DFT results

HISS gives missing O atom near the interface of an Al$_{2}$SiO$_{5}$ film on GaN(0001) (3.3 Å into the amorphous Al2SiO5 from interface 2, the N face, (000-1), of GaN against Al2SiO5, at a site bonded to 1 Al + 1 Si) (remark: one site in one model; a nearby site is lower; a lower state of another sort isn't counted; includes a wider rearrangement of the stack; a lower structure may be missing; the same calculation in HSE06 missed its lab check) an effective correlation energy U (charge +1) of -1.52 eV.

PBEsol on r²SCAN+rVV10 geometries gives rock-salt MgO with 2 Y on Mg sites and 1 Mg vacancy in a 16-formula-unit supercell (lowest arrangement found, stress-free, space group C2, pseudocubic axes a ≤ b ≤ c) (remark: not checked against measurements) a mean Born effective charge of Mg along a of 2.00 e, a mean Born effective charge of Mg along b of 2.01 e, a mean Born effective charge of Mg along c of 2.01 e, a mean Born effective charge of Y along a of 3.67 e, a mean Born effective charge of Y along b of 3.56 e and a mean Born effective charge of Y along c of 3.56 e.

rev-vdW-DF2 gives Zn3 adsorbed on single-layer 1T-PtSe$_{2}$ (lowest form found, unreacted with the surface) (remark: the same calculation in r2SCAN+rVV10 missed its lab check) a binding energy per atom against isolated adatoms (positive if bound) of 0.12 eV, an energy to detach one atom as an isolated adatom of 0.21 eV, an energy per atom relative to the bulk metal of 0.79 eV and a binding energy per atom against free atoms (positive if bound) of 0.31 eV.

r²SCAN+rVV10 predicts that a 4-atom Re cluster on Ta(110) (lowest flat-lying form) (remark: the program warned about an electronic state) has a shortest Re-Re distance within the cluster of 2.56 Å, a shortest distance to a surface Ta atom of 2.46 Å, a net Bader charge on the cluster of -2.42 e, a net Hirshfeld spin moment on the cluster of 0.0 μB and an adhesion energy against the free cluster frozen in this shape (positive if bound) of 19.24 eV.

B3LYP-D4/C-PCM predicts that the third transition state in the aqueous cleavage of the Si-O bond of Si(OH)3-OHf(OH)3 (a cluster model of a silicate of Hf) by F⁻ (3 further explicit waters, etchant at 1 mol/L, associative path; at this point: Si-O breaks) has a Si-O distance (bond to the leaving group) of 2.235 Å and a magnitude of the imaginary frequency of 170 cm-1.

RPBE-D3//r²SCAN+rVV10 predicts that a ZnEt2 adsorbate on clean GaSb(110) (coverage 0.63 per nm², intact) (remark: the same calculation in r2SCAN+rVV10 missed its lab check; at best metastable, as a reacted form is lower in r2SCAN+rVV10) has an adsorption energy (negative if bound) of -0.68 eV.

r²SCAN gives PtSi [Pnma] (MnP-type structure, axes b < a < c, in shear on (010) along [001], other stresses relaxed) (remark: in r2SCAN the structure is unstable, or nearly so, even before it's strained) a distance between the Si-Si neighbours that the load stretches most (at 0% shear strain) of 2.867 Å, a distance between the Si-Si neighbours that the load stretches most (at 1.4% shear strain) of 2.898 Å, a distance between the Si-Si neighbours that the load stretches most (at 3.5% shear strain) of 2.947 Å, a distance between the Si-Si neighbours that the load stretches most (at 7% shear strain) of 3.037 Å, a distance between the Si-Si neighbours that the load stretches most (at 10.5% shear strain) of 3.142 Å and a distance between the Si-Si neighbours that the load stretches most (at 14% shear strain) of 3.277 Å.

r²SCAN molecular dynamics predicts that the recoil ejection of CuCl from the surface of Cu(100), with half a layer of Cl in fourfold hollows (c(2×2)) (kick along the outward normal to the group CuCl as a whole with ligands that it shared with its neighbours, which has 8 Cu-Cu, 1 Cu-Cl and 3 Cl-Cu bonds to the surface and whose Cu lies 1.66 Å below the highest atom, 1.01 nm² cell at 0 K, one trajectory after a recoil of 6.222 eV) has a magnetic moment within the CuCl's atomic spheres (at 15.7 fs) of 0.00 μB, a magnetic moment within the CuCl's atomic spheres (at 32.33 fs) of 0.00 μB, a magnetic moment within the CuCl's atomic spheres (at 49.31 fs) of 0.00 μB, a magnetic moment within the CuCl's atomic spheres (at 70.59 fs) of 0.00 μB, a magnetic moment within the CuCl's atomic spheres (at 88.41 fs) of 0.00 μB and a magnetic moment within the CuCl's atomic spheres (at 111.53 fs) of 0.00 μB.

r²SCAN predicts that Ti substituting for Si at the coincidence interface of tetragonal WSi2(110) with Ti-terminated TiN(111) (one solute atom per 0.71 nm², matched at 4:9 surface cells, rotated by 0.2°, TiN strained by 1.2% and 0.4%) (remark: not checked against measurements; an idealized interface, with no sites tried inside the TiN; the conductor would break within itself first) has a free-surface segregation energy from a substitutional site in bulk WSi2 (negative if bound) (solute on the WSi2 fracture surface) of -1.76 eV.

HSE06 predicts that O vacancy in amorphous In–Ga–O with a cation ratio In:Ga of 3:1 (180-atom sample no. 6, Fermi level at the conduction band minimum, against ½O2) (remark: a learned potential made the glass; not checked against measurements; corrected for the glass's own relaxation) has a lowest formation energy plus long-range migration barrier (charge +2) of 2.68 eV.

PBEsol on r²SCAN geometries gives an Mg atom dissolved interstitially in amorphous La$_{2}$O$_{3}$ (charge +2, mean over cells) (remark: not checked against measurements; a learned potential made the glass; may be too low, as a lower state was found; a lower path may be missing) a barrier to migrate 10 Å from its lowest site of 3.12 eV.

r²SCAN predicts that a Ga atom (bonded to 4 O; 2.99 Å from the defect) at interstitial H (charge +1; as a hydroxyl; nearest metals Ga at 2.4 Å, Zn at 2.5 Å, Ga at 3.0 Å, Ga at 3.1 Å and Ga at 3.2 Å) in amorphous oxide of Ga and Zn in the atomic ratio 5:1 (remark: not checked against measurements; a learned potential made the glass; without the cell's charged background, about 0.2 eV higher per unit of positive charge; with the core hole its sign may differ) has an initial-state Ga 1s binding-energy shift (relative to its element's mean in the defect-free film) of 0.41 eV and an initial-state Ga 1s binding-energy shift (relative to the same atom without the defect) of 0.16 eV.

HSE06 ΔSCF predicts that a Ge atom (bonded to 3 Si at 2.39 to 2.47 Å; 2.0 Å from the defect's centre; 6.6 Å into the Si0.75Ge0.25 from the interface) at a Ge vacancy (charge -1; spin moment 1 μB; 7.7 Å into the Si0.75Ge0.25 from the interface) in a stack of SiO$_{2}$/Si$_{0.75}$Ge$_{0.25}$(001) strained to Si (remark: atoms' shifts narrowly missed their lab check; one small model of the interface; the alloy is an ordered stand-in; the mean of any spin-split line) has a core-level Ge 2p binding-energy shift (relative to the mean line inside the Si0.75Ge0.25 without the defect) of -0.75 eV.

r²SCAN gives an O atom (bonded to 2 In and 2 Zn; 3.91 Å from the defect) at an O vacancy (charge +2; the missing O was bonded to 4 Zn; nearest metals Zn at 2.0 Å, Zn at 2.1 Å, Zn at 2.3 Å, Zn at 2.5 Å and Zn at 3.3 Å) in amorphous In-Zn oxide (In:Zn = 1:5) (remark: not checked against measurements; a learned potential made the glass; includes a lasting rearrangement of the glass; without the cell's charged background, about 0.2 eV higher per unit of positive charge; with the core hole its sign may differ) an initial-state O 1s binding-energy shift (relative to its element's mean in the defect-free film) of 0.11 eV and an initial-state O 1s binding-energy shift (relative to the same atom without the defect) of -0.55 eV.

rev-vdW-DF2 predicts that interstitial O in the subsurface region of the Si/Ti-terminated C54 TiSi$_{2}$(131) surface (axes a < b < c, the most weakly bound atom of an adsorbed layer of 9.5 O atoms/nm² (7 per cell), with the others left on the surface, most stable site up to 2.15 Å deep) has a largest displacement of a host atom (in the cell, from all its O atoms together) of 1.21 Å and a strain energy of the host lattice (in the cell, from all its O atoms together) of 2.91 eV.

r²SCAN with half a core hole gives an O atom (of a hydroxyl; neighbours Zn at 1.99 Å (which has 4 O), Ga at 2.01 Å (4 O), Zn at 2.25 Å (4 O); H at 0.992 Å; 0.99 Å from the defect) at interstitial H (charge +1; as a hydroxyl; nearest metals Zn at 2.4 Å, Ga at 2.4 Å, Zn at 2.6 Å, In at 2.7 Å and Ga at 3.3 Å) in amorphous In-Ga-Zn oxide (In:Ga:Zn = 1:1:4) (remark: such values missed their lab check; a learned potential made the glass; includes a lasting rearrangement of the glass) a shift of the onset of the O K-edge absorption (relative to the same atom without the defect) of 1.98 eV and a shift of the centroid of the O K-edge absorption (relative to the same atom without the defect) of 1.08 eV.